{"formula": "Na2BiNbO6 (sodium bismuth niobium oxide)", "sg": "R3, rhombohedral", "xc": "r2SCAN meta-GGA", "density [g/cm³]": 5.41, "energy above competing phases [meV/atom]": 45, "cohesive energy [eV/atom]": 4.76}